formula, space group, system, functional, remark, result
Y2CuAg intermetallic, "P4/mmm, tetragonal", -, r²SCAN, -, net magnetization 0.00 Bohr magnetons per atom
niobium iron phosphide Nb4FeP, "I422, tetragonal", (112) surface, r²SCAN, -, surface formation energy 2.50 J/m^2
(100) antiperovskite Nd3InN surface, -, -, r²SCAN, "on the Nd2N side of (100), N next to Nd, H to N", r2SCAN final-state (FS) energy of NH3 split into neighbouring adsorbates -1.10 eV
Hf2B3, Cmcm, interstitial Ni, r²SCAN, with one B atom pushed out of its site, effective volume of one added nickel atom 16.4 Å³
Ba3Zn4 intermetallic, "Cmcm, orthorhombic", -, r²SCAN, -, density 5.17 g/cm^3; formation energy with respect to competing phases 36 meV/atom; crystal binding energy relative to isolated atoms 1.89 eV/atom; density of states at the Fermi level 0.70 per eV per atom
potassium platinum germanide KPtGe2, "Cmcm, orthorhombic", (010) surface, r²SCAN, -, WF 1.90 eV
Cu2CdGeTe2S2, "C2, monoclinic", Cl interstitial defect, the study of a defect in HSE06 (with r²SCAN's lattice and size correction), -, depth of the defect donor level from the conduction band edge (HSE06 hybrid functional) 0.70 eV; EA − E_VBM of the defect (HSE06) 0.50 eV; HSE06-calculated depth ΔE of the deepest defect level from the closer of Ec and Ev 0.50 eV
NaAl(CO3)(OH)2, Imma, -, HSE, -, calculated bandgap energy 7.06 eV